We ran a search for surface states (r2SCAN) on calcite-type AlBO<sub>3</sub> and found that its calculated semilocal surface band gap is 5.92 eV. When La<sub>2</sub>OSn (space group No. 129) is calculated with a search for surface states (r2SCAN+rVV10, from the crystal's gap and with no slab) (remark: with no slab calculated), the calculated semilocal surface band gap is 0.00 eV. We ran a search for surface states (r2SCAN) on InO<sub>3</sub>Y (space group No. 62) (remark: may differ on a face or cut of like energy) and found that its calculated semilocal surface band gap is 2.62 eV. When Cu<sub>2</sub>S<sub>4</sub>SiZn (space group No. 7) is calculated with a search for surface states (r2SCAN+rVV10), the calculated semilocal surface band gap is 2.04 eV. We ran a search for surface states (r2SCAN) on O<sub>4</sub>Y<sub>2</sub> (space group No. 12) (remark: may differ on a face or cut of like energy) and found that its calculated semilocal surface band gap is 3.80 eV. When SrAl2O4 (space group P21) is calculated with a search for surface states (r2SCAN) (remark: may differ on a face or cut of like energy), the calculated semilocal surface band gap is 3.72 eV. When B1 BaTe is calculated with a search for surface states (r2SCAN+rVV10), the calculated semilocal surface band gap is 1.86 eV. We ran a search for surface states (r2SCAN) on orthorhombic AlBi3O6 (space group Cmc2_1) (remark: the crystal distorts in a learned potential) and found that its calculated semilocal surface band gap is 2.78 eV. We ran a search for surface states (r2SCAN+rVV10) on Cu<sub>2</sub>SnTe<sub>4</sub>Tl<sub>2</sub> (space group No. 42) (remark: may differ on a face or cut of like energy; a narrow gap among heavy atoms, without spin-orbit coupling) and found that its calculated semilocal surface band gap is 0.23 eV.